First-principles data

[r²SCAN+rVV10] Ag1 Ba2 Te1 [Cmcm]: average atomic basin volume of barium from Bader analysis = 32.2 Å³, average atomic basin volume of silver from Bader analysis = 41.5 Å³, average atomic basin volume of tellurium from Bader analysis = 54.8 Å³
[r²SCAN+rVV10] Ga1 Se3 Ti1 [P2₁/m]: average atomic basin volume of gallium from Bader analysis = 14.3 Å³, average atomic basin volume of titanium from Bader analysis = 10.6 Å³, average atomic basin volume of selenium from Bader analysis = 30.9 Å³
[r²SCAN] Li6 O7 Pd2 [P1̄]: average atomic basin volume of lithium from Bader analysis = 3.1 Å³, average atomic basin volume of palladium from Bader analysis = 10.7 Å³, average atomic basin volume of oxygen from Bader analysis = 14.4 Å³
[r²SCAN] Ir3 Ru3 V2 [Pm]: average atomic basin volume of vanadium from Bader analysis = 8.7 Å³, average atomic basin volume of ruthenium from Bader analysis = 14.1 Å³, average atomic basin volume of iridium from Bader analysis = 16.4 Å³
[r²SCAN] Ni3Zn2Sb [P-3m1]: average atomic basin volume of nickel from Bader analysis = 12.2 Å³, average atomic basin volume of zinc from Bader analysis = 11.6 Å³, average atomic basin volume of antimony from Bader analysis = 17.8 Å³
[r²SCAN] As1 O2 Sc4 [Cccm]: average atomic basin volume of scandium from Bader analysis = 14.9 Å³, average atomic basin volume of arsenic from Bader analysis = 35.8 Å³, average atomic basin volume of oxygen from Bader analysis = 13.8 Å³
[r²SCAN+U] Mn1 Na1 O4 Pd1 [Imma]: average atomic basin volume of sodium from Bader analysis = 8.5 Å³, average atomic basin volume of manganese from Bader analysis = 8.4 Å³, average atomic basin volume of palladium from Bader analysis = 11.6 Å³, average atomic basin volume of oxygen from Bader analysis = 13.7 Å³
[r²SCAN+rVV10] Cl3 I1 Na4 [P2/c]: average atomic basin volume of sodium from Bader analysis = 9.4 Å³, average atomic basin volume of iodine from Bader analysis = 48.9 Å³, average atomic basin volume of chlorine from Bader analysis = 36.3 Å³
[r²SCAN] Ga3 La5 [I4/mcm]: average atomic basin volume of lanthanum from Bader analysis = 28.5 Å³, average atomic basin volume of gallium from Bader analysis = 32.3 Å³
[r²SCAN] scheelite-type samarium vanadate: average atomic basin volume of samarium from Bader analysis = 14.7 Å³, average atomic basin volume of vanadium from Bader analysis = 7.0 Å³, average atomic basin volume of oxygen from Bader analysis = 13.2 Å³
[r²SCAN] Al1 Au2 Mg1 [Fm3̄m]: average atomic basin volume of magnesium from Bader analysis = 5.3 Å³, average atomic basin volume of gold from Bader analysis = 26.3 Å³, average atomic basin volume of aluminum from Bader analysis = 8.7 Å³
[r²SCAN+rVV10] Bi1 Ca1 La2 N1 [P4/mmm]: average atomic basin volume of calcium from Bader analysis = 14.8 Å³, average atomic basin volume of lanthanum from Bader analysis = 24.6 Å³, average atomic basin volume of bismuth from Bader analysis = 47.0 Å³, average atomic basin volume of nitrogen from Bader analysis = 16.4 Å³
[r²SCAN+U] Gd1 Mn3 O12 V4 [R3̄]: average atomic basin volume of gadolinium from Bader analysis = 13.7 Å³, average atomic basin volume of manganese from Bader analysis = 9.3 Å³, average atomic basin volume of vanadium from Bader analysis = 7.4 Å³, average atomic basin volume of oxygen from Bader analysis = 11.3 Å³
[r²SCAN] Mg9 Pd2 Sr1 [I4₁/amd]: average atomic basin volume of strontium from Bader analysis = 23.2 Å³, average atomic basin volume of magnesium from Bader analysis = 14.1 Å³, average atomic basin volume of palladium from Bader analysis = 58.9 Å³
[r²SCAN] Au9 Bi2 La1 [R3̄m]: average atomic basin volume of lanthanum from Bader analysis = 22.2 Å³, average atomic basin volume of gold from Bader analysis = 20.4 Å³, average atomic basin volume of bismuth from Bader analysis = 25.2 Å³
[r²SCAN] P1 Pt1 Sr1 [P2₁3]: average atomic basin volume of strontium from Bader analysis = 18.7 Å³, average atomic basin volume of platinum from Bader analysis = 26.6 Å³, average atomic basin volume of phosphorus from Bader analysis = 20.1 Å³